Q: What does HSE06 give for Ti substituting for Nb (site 2 of 2) in Nb2C (Pnma) (1 in 16)?
A: The energy of substitution is 0.05 eV.

Task: estimate the r2SCAN result for a neutral Ti vacancy defect (Vac_Ti) (site 3 of 5) in Ti5Pt4NiGe5 (Cm) (45 atoms/cell).
Answer: M_tot per cell 2 μ_B and largest atomic spin magnetic moment 0.143 μ_B

Task: estimate the PBEsol result for the (010) Ag5SnSe6 surface (C2/m) (t_film = 11.6 Å).
Answer: calculated energy band gap 0.00 eV

Q: What does optB88-vdW give for W5Mo3 (Pmm2)?
A: The N(E) within ~0.4 eV of E_F is 0.561 states/eV per atom.